cubic TiS2 / PBEsol / computed band gap: 0.00 eV [measured: TiS2 (1T, P-3m1): band gap = 0.17 eV]
Sn4S7Te (space group No. 156), ε_biax = +3% in the (0001) plane / PBE+D3(BJ) / volume: 24.3 Å³/atom
MoAg (space group Cmmm) / rSCAN / density of states within about 0.2 eV of the Fermi level: 0.699 states/eV per atom / mean Fermi velocity: 5.720 10⁵ m/s
Pd3PtSr2As4 (space group No. 8), +2.4% biaxial strain parallel to (001), zero out-of-plane strain / PBE / density of states within about 0.2 eV of the Fermi level: 0.451 states/eV per atom / energy relative to the unstrained cell: 12.44 meV/atom / mean in-plane stress, positive in tension: 3.787 GPa
KLiSe2 (space group P63/mmc) / PBEsol / lowest optical phonon at the zone centre (negative if imaginary): -31.25 cm⁻¹
RuTiO4 (space group No. 113), +0.5% uniaxial strain parallel to [001] / PBE / lowest optical phonon at the zone centre (negative if imaginary): 90.70 cm⁻¹
SnHfO4 (space group No. 65) / PBEsol / formation energy: -2.68 eV/atom
PbMnSTe (space group No. 160) / MACE-MPA-0 (machine-learned potential) (remark: not the ground state; doubtful: it relaxed to a cell whose proportions differ from the given one's by over 8%) / formation energy: -0.36 eV/atom
Ta2ZnO6 (space group No. 136), -0.8% uniaxial strain parallel to [110] / PBE0@PBE / computed band gap: 5.41 eV [measured: unstrained Ta2ZnO6 (Pbcn): band gap = 4.36 eV]
GeSe2, sheet, +1.6% biaxial strain in its plane / HSE06 / computed smallest direct gap: 1.132 eV
Ni2PdIn3 (space group Cmmm), at 3 GPa / r²SCAN / volume: 17.8 Å³/atom
Ba2F3Cl (space group No. 160) / r²SCAN / electron effective mass: 0.52 m_e
MoW2SnS8 (space group No. 156), -2% uniaxial strain parallel to [11-20] / PBE+D3(BJ) / volume: 18.2 Å³/atom
ZrSiC2 (space group No. 156) / PBEsol (remark: without LO-TO splitting) / highest zone-center phonon: 844 cm-1
GaCu2ScO4 (space group No. 164) / PBE / volume: 12.2 Å³/atom
MgNaCsSe2 (space group No. 115) / r²SCAN / volume: 32.5 Å³/atom
YSc3InN5 (space group Cmcm) / revPBE (remark: doubtful: it includes the strain energy of another functional's geometry) / energy relative to the I4mm order: 2.977 meV/atom
antiperovskite Li3OCl, +2.25% biaxial strain parallel to (111), zero out-of-plane strain / r²SCAN / energy relative to the unstrained cell: 4.880 meV/atom / mean in-plane stress, positive in tension: 2.977 GPa
Ti3HfSi4 (space group No. 6), ordered Pm structure with 30% unlike-atom pairs / PET-OMAD-S (machine-learned potential) / volume: 15.1 Å³/atom
Al4NbTi (space group No. 38) / r²SCAN / density of states within about 0.2 eV of the Fermi level: 0.570 states/eV per atom
CaF2-type CoSi2, -1.2% uniaxial strain parallel to [111] / GFN1-xTB (tight binding) (remark: without LO-TO splitting) / highest zone-center phonon: 343 cm-1
ZnPbSe2 (space group No. 166), ε_biax = -2.4% in the (0001) plane / revPBE+D3(BJ) (remark: doubtful) / density of states within about 0.2 eV of the Fermi level: 0.061 states/eV per atom
GaAlPSb (space group R3m), +3% biaxial strain in the (10-10) plane / PET-OMat-S (machine-learned potential) / energy relative to the unstrained cell: 15.87 meV/atom / mean in-plane stress, positive in tension: 3.278 GPa
AlBe (space group No. 187), pressurized to 8 GPa / LDA / density of states within about 0.2 eV of the Fermi level: 0.388 states/eV per atom / mean Fermi velocity: 11.29 10⁵ m/s